Li$_2$Mn$_3$NbO$_8$ [C2/m, No. 12] by GGA-PBE → energy of formation -2.03 eV per atom
RbAlSiO$_4$ [P6$_3$, No. 173] by LDA (remark: doubtful: it includes the strain energy of another functional's geometry) → energy of formation -3.10 eV per atom
MoWO$_5$ [Amm2, No. 38] by r²SCAN (remark: doubtful: it includes the strain energy of another functional's geometry) → energy of formation -2.15 eV per atom
WMoS$_2$Se$_2$ [Pm, No. 6] by PBE+D3(BJ) → energy of formation -0.80 eV per atom
YPdGe [F$\bar{4}$3m, No. 216] by GGA-PBE → energy of formation -0.77 eV per atom
Pb$_3$ZnSnS$_5$ [I4mm, No. 107] by GGA-PBEsol → energy of formation -0.49 eV per atom
Ba3Ge2 [P43212] by GGA-PBEsol → energy of formation -0.57 eV per atom
HfCoPtSi$_2$ [Cmme, No. 67] by GGA-PBEsol → energy of formation -0.83 eV per atom
Ni$_2$InAl [P4/mmm, No. 123] by MACE-MPA-0 (machine-learned potential) → energy of formation -0.29 eV per atom
TaWN2 [P3m1] by GGA-PBEsol (remark: doubtful: it includes the strain energy of another functional's geometry) → energy of formation -0.98 eV per atom
La$_2$GaAlO$_6$ [R$\bar{3}$, No. 148] by MACE-MPA-0 (machine-learned potential) → energy of formation -3.15 eV per atom
Ba$_2$ZrTiO$_6$ [P4/mmm, No. 123], started as Pmm2 by r²SCAN → energy of formation -3.54 eV per atom